Computed values

With r2SCAN+rVV10, we obtain for Ta49As6Se17 (Pm) a crystal density of 13.39 g/cm3, an energy relative to competing phases of 38 meV/atom, a cohesive energy per atom of 7.05 eV atom⁻¹ and a density of states at the Fermi level of 0.39 per eV per atom.
Calculations on monoclinic Mg4Rh2CuAgSb4 (Pc, #7) with r2SCAN+rVV10 yield a crystal density of 6.55 g/cm3, an energy relative to competing phases of 26 meV/atom, a cohesive energy per atom of 3.55 eV atom⁻¹ and a density of states at the Fermi level of 0.40 per eV per atom.
Calculations on monoclinic Sr2CaZnGaAsO4 (P2_1/m, #11) with DFT (r2SCAN) yield a crystal density of 5.16 g/cm3, an energy relative to competing phases of 58 meV/atom and a cohesive energy per atom of 4.67 eV atom⁻¹.
Calculations on tetragonal Hg2GeSe4 (I-4, #82) with DFT (r2SCAN) yield a crystal density of 6.89 g/cm3, an energy relative to competing phases of -9 meV/atom and a cohesive energy per atom of 2.42 eV atom⁻¹. In experiments on it, the density is 7.179 g/cm³ (tetragonal, low-temperature modification, calculated from X-ray cell).
Calculations on rhombohedral Cs14O3Te2 (R-3m, #166) with r2SCAN+rVV10 yield a crystal density of 3.23 g/cm3, an energy relative to competing phases of 34 meV/atom, a cohesive energy per atom of 2.26 eV atom⁻¹ and a density of states at the Fermi level of 0.10 per eV per atom.
With DFT (r2SCAN), we obtain for tetragonal Cu2SiTe3 (I-4m2, #119) a crystal density of 5.66 g/cm3, an energy relative to competing phases of 133 meV/atom, a cohesive energy per atom of 3.21 eV atom⁻¹ and a density of states at the Fermi level of 0.46 per eV per atom. Measurements on Cu2SiTe3 (cubic) find a density of 5.47 g/cm³ (possibly tetragonal).
Calculations on tetragonal Y3Sb5O12 (P4mm, #99) with DFT (r2SCAN) yield a crystal density of 5.88 g/cm3, an energy relative to competing phases of 131 meV/atom and a cohesive energy per atom of 5.24 eV atom⁻¹.
Calculations on tetragonal SrMg2Pt2 (I4/mmm, #139) with DFT (r2SCAN) yield a crystal density of 8.10 g/cm3, an energy relative to competing phases of -9 meV/atom, a cohesive energy per atom of 4.17 eV atom⁻¹ and a density of states at the Fermi level of 0.36 per eV per atom.
Calculations on orthorhombic K47Mg8Cd2I63 (Pmm2, #25) with r2SCAN+rVV10 yield a crystal density of 3.18 g/cm3, an energy relative to competing phases of 57 meV/atom and a cohesive energy per atom of 2.78 eV atom⁻¹.
With DFT (r2SCAN), we obtain for Co3Rh2Pd4 (Cm) a crystal density of 10.94 g/cm3, an energy relative to competing phases of 59 meV/atom, a cohesive energy per atom of 4.57 eV atom⁻¹ and a density of states at the Fermi level of 0.77 per eV per atom.
With DFT (r2SCAN), we obtain for tetragonal Fe4Ni5P4 (I4/m, #87) a crystal density of 6.54 g/cm3, an energy relative to competing phases of 227 meV/atom, a cohesive energy per atom of 4.47 eV atom⁻¹ and a density of states at the Fermi level of 0.50 per eV per atom.
With DFT (r2SCAN), we obtain for monoclinic Cs2Cd3S4 (C2, #5) a crystal density of 4.53 g/cm3 and a cohesive energy per atom of 2.85 eV atom⁻¹.
With DFT-PBEsol, we obtain for trigonal Bi2Mg4O9 (P-3c1, #165) a crystal density of 6.32 g/cm3 and an energy relative to competing phases of 5 meV/atom.
Calculations on tetragonal MgHg2ZnSe4 (I-42m, #121) with r2SCAN+rVV10 yield a crystal density of 6.33 g/cm3, an energy relative to competing phases of 33 meV/atom and a cohesive energy per atom of 2.64 eV atom⁻¹.
Calculations on tetragonal TiMnAl (P4_122, #91) with DFT (r2SCAN) yield a crystal density of 4.70 g/cm3, an energy relative to competing phases of 36 meV/atom, a cohesive energy per atom of 4.16 eV atom⁻¹ and a density of states at the Fermi level of 0.68 per eV per atom.
Calculations on rhombohedral CoCrO3 (R-3, #148) with r2SCAN+U yield a crystal density of 5.79 g/cm3 and an energy relative to competing phases of 61 meV/atom.